{"compound": "wurtzite GaN", "space_group": "P63mc", "system": "vacancy of N, charge +2, spin 1/2, about C3v symmetry, nucleus: Ga with 4 N at 1.94 to 1.95 Å, 3.25 Å from the atom with the most spin", "method": "DFT-HSE06", "remark": "this charge is never the stable one; rough, as it's sensitive to the k-mesh; the isotropic part lacks core polarization", "gallium-69 hyperfine parameter along the principal axis of weakest coupling [MHz]": 23.5, "middle principal value of A(⁶⁹Ga) by magnitude [MHz]": 23.5, "⁶⁹Ga principal hyperfine coupling constant (largest in magnitude) [MHz]": 25.9}
{"compound": "beta-Ga2O3", "space_group": "C2/m", "system": "N on O's site next to interstitial H, charge +1, spin 1/2, on the O site with 3 Ga at a mean 1.87 Å, about C1 symmetry, nucleus: Ga with 4 O at 1.81 to 1.88 Å, 3.4 Å from the atom with the most spin", "method": "DFT-HSE06", "remark": "this charge is never the stable one; the isotropic part lacks core polarization", "gallium-69 hyperfine parameter along the principal axis of weakest coupling [MHz]": -5.83, "middle principal value of A(⁶⁹Ga) by magnitude [MHz]": -6.97, "⁶⁹Ga principal hyperfine coupling constant (largest in magnitude) [MHz]": -6.99}